Computed values

Within PBE0, the (11-20) surface of Sc2InAlN4 (R-3m) (6.3 Å film) is found to have a theoretical direct band gap of 2.352 eV.
Within DFT-LDA, an As-for-O substitution (site 1 of 5) in Pb₂TiVO₆ (P4/mmm) (8.33% As) is found to have a unit-cell edge length a of 3.756 angstrom, a c-axis length of 9.742 angstrom, an average distance from the impurity site to the 2 nearest atoms of 2.551 angstrom and a ΔV/V (per-atom volumes) of 20.10 %.